Computed values

Si(OEt)4 adsorbed on fluorinated monoclinic HfO2(001), with 7.6 bridging F per nm² (coverage 0.95 per nm², intact) was studied in r2SCAN+rVV10 (remark: one of several forms of this termination; the surface is metastable, as it has a lower form; at best metastable, as a reacted form is lower in r2SCAN+rVV10), where its shortest bond from adsorbate O to surface Hf equals 2.16 Å, its shortest bond from adsorbate Si to surface O equals 1.71 Å, its largest change in Si-O bond length on adsorption equals 0.253 Å and its largest change in C-O bond length on adsorption equals 0.013 Å.

adsorbed O2 on the silicon-terminated (210) surface of HfSi (indexed with b < c < a) was studied in rev-vdW-DF2 (remark: some starts fell apart, so it may be short-lived), where its shortest bond from adsorbate O to surface Hf equals 2.00 Å and its O-O bond length within the adsorbate equals 1.45 Å.